Calculated properties

[r2SCAN+rVV10] LaAgGeTe3 (P21/m): dE_g/dP = -125 meV/GPa, calculated dE_g/d ln V = 4.66 eV, incompressibility K = 37.2 GPa
[HSE06] tetragonal ADP: calculated direct band gap = 7.52 eV, calculated band gap in the presence of spin-orbit coupling = 7.42 eV; vs experiment: optical gap = 6.8 eV (approximate one-photon absorption edge)
[r2SCAN shifted to the HSE06 gap] Dion–Jacobson perovskite Nb3O10RbSr2: RI at 589 nm (polarization ⊥ c) = 2.06, refractive index nc at 589 nm = 2.10
[r2SCAN] BiCuPtSe3 (P212121): average QTAIM atomic volume of Bi = 25.1 Å^3, average QTAIM atomic volume of Cu = 14.6 Å^3, average QTAIM atomic volume of Pt = 21.7 Å^3, average QTAIM atomic volume of Se = 25.2 Å^3
[r2SCAN shifted to the HSE06 gap + SOC] Bi3O12ScTi3 (Pc, monoclinic): long-wavelength refractive index = 2.35, high-frequency dielectric constant ε∞ = 5.54, real part of the complex refractive index at 589 nm = 2.44, birefringence in the long-wavelength limit = 0.059, birefringence at 589 nm = 0.068, Vd = 21
[r2SCAN] Nb2RhIrGe2 (Pm): ⟨q_Bader⟩(Nb) = 1.45 e, ⟨q_Bader⟩(Rh) = -1.20 e, ⟨q_Bader⟩(Ir) = -1.52 e, ⟨q_Bader⟩(Ge) = -0.10 e
[r2SCAN] Pd4Sb3Sr2Zn (P-4m2, tetragonal): volume = 22.4 Å^3/atom
[r2SCAN] AlInSr (Pnma, orthorhombic): CIE 1976 lightness = 82, a* value = -3, colour coordinate b* = 0.00, chroma C* = 3
[r2SCAN] Sc3Ge7 (Cmmm): volume = 18.1 Å^3/atom
[r2SCAN+rVV10] Cl6Li2PbSr (R3, rhombohedral): volume = 23.6 Å^3/atom
[r2SCAN] As2GaSc6 (P-62m, hexagonal): ⟨q_Bader⟩(Sc) = 1.23 e, ⟨q_Bader⟩(Ga) = -2.89 e, ⟨q_Bader⟩(As) = -2.25 e
[r2SCAN] F11GdZr2 (Ibam, orthorhombic): μ0M = 0.39 T
[r2SCAN] CaCuF6Rh (P4_2nm, tetragonal): volume = 13.4 Å^3/atom
[r2SCAN+U+rVV10] Br6Fr2W (Fm-3m, cubic): magnitude of the W spin magnetic moment with spin-orbit coupling = 1.38 μB
[r2SCAN] La2MgPt3Sn4 (P-4m2, tetragonal): CIE 1976 lightness = 75, a* value = -2, colour coordinate b* = 4, chroma C* = 4
[r2SCAN + SOC] Fe4HfMg (F-43m, cubic): spin-only magnetisation = 1.11 T